{"compound": "MoNb₂O₈", "space_group": "Cmm2, #35", "system": "(001) in-plane biaxial strain of +3%", "method": "r²SCAN", "theoretical E_g [eV]": 1.41}
{"compound": "gallium antimonide", "space_group": "P4₂/mnm, #136", "method": "SOGGA", "remark": "doubtful: the gap is so narrow that the bands may be crossed or inverted", "theoretical E_g [eV]": 0.12, "measured": "GaSb (cubic, F-43m): band gap 0.72 eV (300 K)"}
{"compound": "carbon disulfide", "space_group": "P4₂/mnm, #136", "method": "GGA-PBEsol", "theoretical E_g [eV]": 3.04}
{"compound": "Lu₂YAs₃", "space_group": "I4/mmm, #139", "method": "HSE", "theoretical E_g [eV]": 0.00}
{"compound": "Ru2VO6", "space_group": "P-421m", "method": "HSEsol", "theoretical E_g [eV]": 0.00}
{"compound": "AgTi", "space_group": "Pm3̄m, #221", "method": "GGA-PBEsol", "theoretical E_g [eV]": 0.00}
{"compound": "LaSnTe3", "space_group": "P-31m", "method": "revM06", "theoretical E_g [eV]": 2.41}
{"compound": "MnPd11", "space_group": "Immm", "system": "+1.6% biaxial strain in the (001) plane", "method": "GGA-PBEsol", "remark": "not the ground state", "theoretical E_g [eV]": 0.00}
{"compound": "Au₂NaRb₃Sb₂", "space_group": "Pm, #6", "system": "cell parameters taken from K₃NaAu₂Sb₂", "method": "DSH", "theoretical E_g [eV]": 1.61}
{"compound": "TaHfS₂Se₂", "space_group": "C2/m, #12", "system": "(100) in-plane biaxial strain of -0.75%", "method": "LDA", "theoretical E_g [eV]": 0.00}
{"compound": "BaP2O4H4", "space_group": "Ccce", "system": "-0.5% uniaxial strain along [001]", "method": "GW (G0W0 from PBEsol)", "theoretical E_g [eV]": 7.51}
{"compound": "CH₇Al₃O", "space_group": "P1̄, #2", "system": "cell parameters taken from CH₇Ga₃O", "method": "DD-r2SCANH", "theoretical E_g [eV]": 4.10}
{"compound": "Bi₂ZnSrBa", "space_group": "Cmc2₁, #36", "system": "cell parameters taken from BaCaZnBi₂", "method": "r²SCAN", "theoretical E_g [eV]": 0.37}
{"compound": "Zn₂SrCs₂S₄", "space_group": "C2/m, #12", "method": "RS-DDH", "theoretical E_g [eV]": 4.03}
{"compound": "Sn₂H₂Cl₄", "space_group": "P2₁/c, #14", "method": "LDA", "theoretical E_g [eV]": 2.59}
{"compound": "FeMnYSi₂", "space_group": "F222, #22", "system": "ordered, space group F222", "method": "r²SCAN", "theoretical E_g [eV]": 0.00}